CoAuSe$_4$ (P2$_1$/c) was studied in RPBE (remark: doubtful: it includes the strain energy of another functional's geometry), where its formation energy equals 0.04 eV per atom.
the phenacite-type germanium nitride (0001) surface (7.7 Å film) was studied in PBEsol, where its ionization energy equals 5.99 eV.
Within PBE, S substituting for N (site 1 of 5) in YSc3AlN5 (R3m) (1 in 15) is found to have a lattice constant a of 3.229 Å, a lattice constant c of 39.48 Å, a mean distance from the doped site to its 6 nearest neighbours of 2.500 Å and a change in volume per atom of 3.170 %.
SnPt4Se10 (C2/m) was studied in LDA (remark: doubtful: it includes the strain energy of another functional's geometry), where its formation energy equals -0.34 eV per atom.